Task: estimate the HSE06 result for RbOH·H2O (space group Cmc21, no. 36).
Answer: high-frequency dielectric constant 2.25, refractive index 1.50, birefringence Δn 0.054, electronic zero-frequency reflectivity R(0) 0.040 and electronic polarizability volume 4.84 Å³ per formula unit